DFT results

AlN, -0.5% uniaxial strain along [0001]
functional: HSE06+BSE
BSE refractive index at 589 nm: 2.206
expt.: unstrained AlN (wurtzite, P63mc): refractive index 2.2 (300 K)

Mg6SO3Se2 (No. 1)
functional: G0W0+BSE
BSE refractive index at 589 nm: 2.077